Computed values

| Crystal | Space group | Method | Remark | Formation energy from the elements [eV per atom] | experimental value |
|---|---|---|---|---|---|
| orthorhombic Ta3VO10 | Amm2 | GGA-PBE | doubtful: it includes the strain energy of another functional's geometry | -2.70 | - |
| GaSb | Pmmn | r²SCAN | doubtful: it includes the strain energy of another functional's geometry | 0.08 | GaSb (zincblende, F-43m): formation enthalpy = -44 kJ/mol (298 K) |
| trigonal CoAuCu | P3m1 | GGA-PBE | - | 0.23 | - |
| rock-salt GeSe | - | PET-OMAD-S (machine-learned potential) | - | -0.24 | GeSe (Pnma): formation enthalpy = -50.3 kJ/mol (298.15 K) |
| WC-type NbN | - | GGA-PBE | - | -1.16 | NbN (phase not stated): formation enthalpy = -59 kcal/mol (298 K) |
| Cd2AsCl | P3m1 | PW91 | - | -0.41 | - |
| tetragonal SrAl2HfO6 | P4/mmm | r²SCAN | - | -3.20 | - |
| monoclinic TiCoNi2Ge4 | Pm | rSCAN | doubtful: it includes the strain energy of another functional's geometry | -0.16 | - |
| monoclinic In4Al2N3P3 | Cm | vdW-DF-cx | doubtful: it includes the strain energy of another functional's geometry | -0.27 | - |
| tetragonal Zr2PbSiO8 | I-4 | GGA-PBEsol | doubtful: it includes the strain energy of another functional's geometry | -2.68 | - |
| trigonal ordered Sn0.2Si0.8C | P3m1 | r²SCAN | doubtful: it includes the strain energy of another functional's geometry | -0.02 | - |
| tetragonal EuRe4B4 | P42/n | PBE+U | - | -0.24 | - |
| orthorhombic GaB3SbAs3 | Ima2 | PBE+D3(BJ) | doubtful: it includes the strain energy of another functional's geometry | 0.23 | - |
| hexagonal K5AgTe3 | P-62m | PET-OMat-S (machine-learned potential) | - | -0.81 | - |
| tetragonal Sc2Te2Se | I-4m2 | DFT-LDA | - | -1.09 | - |
| orthorhombic ordered Ta0.4Nb0.6C | Immm | r²SCAN | - | -0.72 | - |